Computed values

- HfTaC<sub>2</sub> in R-3m, No. 166: PBEsol lattice parameter a 3.190 Å, c-axis length 15.70 Å, volumetric mass density 13.81 g/cm3, avg. NN distance r<sub>NN</sub> 2.245 Å, minimum distance between any two atoms 2.230 Å; vs experimental value: Ta0.5Hf0.5C (alloy, rock salt, Fm-3m): density 13.6 g/cm³ (X-ray diffraction)